Simulation summary

crystal  symmetry  system  functional  approximate relative contribution of iridium to the PDOS at EF [%]  approximate relative contribution of oxygen to the PDOS at EF [%]
iridium  No. 225  O atoms randomly occupying interstitial sites, N_defects/N_sites = 2.9/100  r2SCAN on PBEsol geometries  100  0.0